First-principles data

Task: estimate the r²SCAN result for Mn3Ga2Al [Cmmm, no. 65] (transition: Néel).
Answer: magnetic disordering energy 147 meV per spin, proportion of spin magnitude preserved under magnetic disorder 100 % and pressure change on spin disordering 0.6 GPa